Computed values

compound & theory & log10 of the specific contact resistivity in Ω·cm² \\
\hline
Ga for Si in plane 2 (site 1, with 1 Ge and 3 Si as neighbours) at a contact of amorphous Ti0.62(Si,Ge)0.38 on Si0.5Ge0.5, sample 3 & a tunnelling model on HSE06 + spin-orbit coupling & -9.02 \\